| compound | symmetry | system | functional | remark | surface energy γ [J/m2] |
|---|---|---|---|---|---|
| Pb2SSe | P4/nmm | (100) surface, 4.3 Å film | WC | doubtful: it includes the strain energy of another functional's geometry | 0.33 |